{"formula": "orthorhombic La₃Pt₃InGa₂", "sg": "#38", "xc": "r2SCAN", "mass density [g cm⁻³]": 10.30, "mean NN distance [angstrom]": 2.844, "lattice constant a [angstrom]": 4.139, "b-axis length [angstrom]": 12.86, "cell parameter along the c axis [angstrom]": 7.609, "mean nearest-neighbour (NN) distance of indium for a coordination number of 12 [angstrom]": 3.191}
{"formula": "Ba2SeSO6", "sg": "Pm", "xc": "PBEsol", "mass density [g cm⁻³]": 4.860, "mean NN distance [angstrom]": 1.853, "lattice constant a [angstrom]": 4.642, "b-axis length [angstrom]": 5.532, "cell parameter along the c axis [angstrom]": 6.689, "lattice parameter β (conventional cell) [degrees]": 106.6}
{"formula": "Sr2ZrTiO6", "sg": "P4/mmm", "xc": "PBEsol", "mass density [g cm⁻³]": 5.272, "mean NN distance [angstrom]": 2.140, "lattice constant a [angstrom]": 5.658, "cell parameter along the c axis [angstrom]": 4.037, "mean nearest-neighbour (NN) distance of strontium for a coordination number of 12 [angstrom]": 2.838}
{"formula": "orthorhombic GaAl₃Sb₃As", "sg": "#38", "xc": "r2SCAN", "mass density [g cm⁻³]": 4.416, "mean NN distance [angstrom]": 2.576, "lattice constant a [angstrom]": 4.287, "b-axis length [angstrom]": 8.565, "cell parameter along the c axis [angstrom]": 12.10, "mean nearest-neighbour (NN) distance of arsenic for a coordination number of 4 [angstrom]": 2.539}
{"formula": "triclinic Na₃LiInVO₆", "sg": "#1", "xc": "PBEsol", "mass density [g cm⁻³]": 3.222, "mean NN distance [angstrom]": 1.919, "lattice constant a [angstrom]": 5.089, "b-axis length [angstrom]": 6.216, "cell parameter along the c axis [angstrom]": 6.229, "mean nearest-neighbour (NN) distance of lithium for a coordination number of 4 [angstrom]": 2.149}
{"formula": "rhombohedral Ca₃CoTiO₆", "sg": "#167", "xc": "PBEsol", "mass density [g cm⁻³]": 4.177, "mean NN distance [angstrom]": 2.061, "lattice constant a [angstrom]": 9.215, "cell parameter along the c axis [angstrom]": 10.48, "mean nearest-neighbour (NN) distance of cobalt for a coordination number of 6 [angstrom]": 2.136}
{"formula": "rhombohedral CdZnGe₂O₆", "sg": "#146", "xc": "PBE", "mass density [g cm⁻³]": 5.913, "mean NN distance [angstrom]": 1.930, "lattice constant a [angstrom]": 5.120, "cell parameter along the c axis [angstrom]": 15.55, "mean nearest-neighbour (NN) distance of germanium for a coordination number of 6 [angstrom]": 1.937}
{"formula": "Ge2Sb2Se2Te2S", "sg": "Cm", "xc": "PBE", "mass density [g cm⁻³]": 5.187, "mean NN distance [angstrom]": 2.645, "lattice constant a [angstrom]": 13.38, "b-axis length [angstrom]": 5.909, "cell parameter along the c axis [angstrom]": 9.243, "lattice parameter β (conventional cell) [degrees]": 133.1}
{"formula": "tetragonal Hf₈AlGa₃", "sg": "#89", "xc": "PBE", "mass density [g cm⁻³]": 11.54, "mean NN distance [angstrom]": 2.791, "lattice constant a [angstrom]": 6.731, "cell parameter along the c axis [angstrom]": 5.284, "mean nearest-neighbour (NN) distance of gallium for a coordination number of 10 [angstrom]": 2.825, "mean nearest-neighbour (NN) distance of aluminum for a coordination number of 10 [angstrom]": 2.833}
{"formula": "rhombohedral SnPb₃C₂Ge₂", "sg": "#160", "xc": "PBEsol", "mass density [g cm⁻³]": 8.295, "mean NN distance [angstrom]": 2.375, "lattice constant a [angstrom]": 3.482, "cell parameter along the c axis [angstrom]": 52.04, "average nearest-neighbor distance for lead atoms [angstrom]": 2.293, "average nearest-neighbor distance for tin atoms [angstrom]": 2.139}
{"formula": "tetragonal In₂SbAs", "sg": "#115", "xc": "PBE", "mass density [g cm⁻³]": 5.416, "mean NN distance [angstrom]": 2.740, "mean nearest-neighbour (NN) distance of arsenic for a coordination number of 4 [angstrom]": 2.710, "mean nearest-neighbour (NN) distance of antimony for a coordination number of 4 [angstrom]": 2.830}
{"formula": "CdMgZnO3", "sg": "P1", "xc": "r2SCAN", "mass density [g cm⁻³]": 5.226, "mean NN distance [angstrom]": 1.997, "lattice constant a [angstrom]": 5.825, "b-axis length [angstrom]": 5.827, "cell parameter along the c axis [angstrom]": 6.354, "mean nearest-neighbour (NN) distance of zinc for a coordination number of 4 [angstrom]": 2.014}
{"formula": "Ag2AlGaTe4", "sg": "I-4", "xc": "PBE", "mass density [g cm⁻³]": 5.417, "mean NN distance [angstrom]": 2.700, "lattice constant a [angstrom]": 6.408, "cell parameter along the c axis [angstrom]": 12.29, "mean nearest-neighbour (NN) distance of aluminum for a coordination number of 4 [angstrom]": 2.662, "mean nearest-neighbour (NN) distance of gallium for a coordination number of 4 [angstrom]": 2.681}
{"formula": "cubic Cs₃Ba", "sg": "#225", "xc": "PBEsol", "mass density [g cm⁻³]": 2.452, "mean NN distance [angstrom]": 4.903, "lattice constant a [angstrom]": 11.32, "mean nearest-neighbour (NN) distance of barium for a coordination number of 8 [angstrom]": 4.903, "mean nearest-neighbour (NN) distance of cesium for a coordination number of 8 [angstrom]": 4.903}
{"formula": "monoclinic Cd₄P₆ICl", "sg": "#5", "xc": "PBE", "mass density [g cm⁻³]": 4.589, "mean NN distance [angstrom]": 2.450, "lattice constant a [angstrom]": 8.256, "b-axis length [angstrom]": 9.303, "cell parameter along the c axis [angstrom]": 7.632, "lattice parameter β (conventional cell) [degrees]": 99.94}
{"formula": "trigonal ReWMoO₉", "sg": "#156", "xc": "PBEsol", "mass density [g cm⁻³]": 6.212, "mean NN distance [angstrom]": 1.879, "lattice constant a [angstrom]": 5.358, "cell parameter along the c axis [angstrom]": 6.558, "mean nearest-neighbour (NN) distance of tungsten for a coordination number of 6 [angstrom]": 1.905, "mean nearest-neighbour (NN) distance of rhenium for a coordination number of 6 [angstrom]": 1.877}